Simulation summary

* Ni2CoMn (Pmm2), -4.5% biaxial strain in the (001) plane, other dimensions held: PET-OMat-S (machine-learned potential) energy relative to the unstrained cell 39.52 meV/atom, mean in-plane stress, positive in tension -11.74 GPa
* AlGa2P3 (P3m1), -0.5% biaxial strain in the (11-20) plane: GFN1-xTB (tight binding) energy relative to the unstrained cell 0.483 meV/atom, mean in-plane stress, positive in tension -0.713 GPa
* chromium silicon telluride, 2D sheet, +1% biaxial strain in its plane: PET-OMat-S (machine-learned potential) energy relative to the unstrained cell 1.665 meV/atom, mean in-plane stress, positive in tension 0.663 N/m
* Li6MgCl8 (Fm-3m), -2.25% biaxial strain in the (110) plane: PET-OMAD-S (machine-learned potential) energy relative to the unstrained cell 3.569 meV/atom, mean in-plane stress, positive in tension -1.519 GPa